DFT results

We ran PBEsol on Pd3Pt5In4 in P-1 and found that its longitudinal speed of sound in a polycrystal is 4.215 km/s, its transverse speed of sound in a polycrystal is 2.005 km/s and its elastic Debye temperature is 264.9 K.